Simulation summary

| compound | symmetry | case | functional | remark | result |
|---|---|---|---|---|---|
| YOF | P21/c, No. 14 | - | r²SCAN | - | u_rms(F) along a at 298 K 0.097 Å; root mean square displacement (RMSD) of F along the crystallographic b axis at 298 K 0.123 Å; u_rms of F along c at 298 K 0.121 Å |
| Hg2BeTe3 | Cmc21, No. 36 | - | r2SCAN+rVV10 and r2SCAN | signs depend on the cell's orientation | e15 -0.13 C/m2; e24 -0.14 C/m2; e31 -0.05 C/m2; e32 -0.10 C/m2; e33 0.02 C/m2 |
| RhPTe | Pbca, No. 61 | T/K = 600 | r²SCAN | - | frequency at 50% cumulative lattice thermal conductivity 76 cm^-1; frequency at 90% cumulative lattice thermal conductivity 121 cm^-1 |
| Zn2(HPO3)2·5H2O | P-1, No. 2 | electrons in the conduction band | HSE06+SOC | - | Seebeck coefficient (1e+18 cm⁻³ doping, 600 K) -591 μV K⁻¹; Seebeck coefficient (1e+19 cm⁻³ doping, 600 K) -394 μV K⁻¹; Seebeck coefficient (1e+20 cm⁻³ doping, 600 K) -206 μV K⁻¹; Seebeck coefficient (1e+21 cm⁻³ doping, 600 K) -52 μV K⁻¹ |
| Ba3BN3 | P4/mmm | - | HSE06+SOC | - | intrinsic electrical conductivity in the a direction divided by the relaxation time at 900 K 0.0032 ×10¹⁸ per Ω m s; intrinsic σ/τ along c at 900 K 0.00062 ×10¹⁸ per Ω m s |
| Ba3SeS2 | P-3m1, No. 164 | - | r2SCAN+rVV10 | - | vibrational contribution to the free energy at 50 K 22 meV/atom; vibrational contribution to the free energy at 100 K 16 meV/atom; vibrational contribution to the free energy at 200 K -10 meV/atom; vibrational contribution to the free energy at 298 K -47 meV/atom; vibrational contribution to the free energy at 600 K -206 meV/atom; vibrational contribution to the free energy at 1000 K -475 meV/atom |
| KBiP2S6 | P21, No. 4 | - | r²SCAN | - | Fröhlich coupling constant α for holes 3.96; binding energy of the hole polaron 86 meV; average LO phonon energy 21 meV |
| BaV2O2F8 | P-1, No. 2 | - | r2SCAN and r2SCAN+rVV10 | - | εs 7.6 |
| Fe5Ga | Cmmm, No. 65 | - | r²SCAN | - | pressure coefficient of the highest-frequency mode 2.9 cm-1/GPa; −d ln ω_max/d ln V 1.52; bulk modulus 158 GPa |
| Ba3Hf2Se7 | I4/mmm, No. 139 | positive charge carriers (holes) | r2SCAN+SOC | The undoped crystal's own electrons and holes change the coefficient by 10 μV/K or more up to 10¹⁸ per cm³ at 600 K and up to 10¹⁹ at 900 K, and the second set's often at heavier doping and lower temperature too. Those values, of which some even have their sign reversed, hang on the gap, and on giving electrons and holes the same relaxation time. r2SCAN usually makes a gap too narrow. HSE06 gives these bands a gap of 0.94 eV | max. power factor/τ (T = 300 K) 9.3 ×10¹⁰ W/(m K² s); max. power factor/τ (T = 600 K) 25 ×10¹⁰ W/(m K² s); max. power factor/τ (T = 900 K) 39 ×10¹⁰ W/(m K² s) |
| Zr2NiAs2 | P63/mmc, No. 194 | - | r²SCAN | - | Zr RMS displacement per axis at 0 K 0.038 Å; Ni RMS displacement per axis at 0 K 0.044 Å; As RMS displacement per axis at 0 K 0.037 Å |
| Tl5Se2I | I4/mcm | - | r2SCAN+rVV10 | - | gravimetric heat capacity at constant volume (298 K) 0.151 J/(g K) |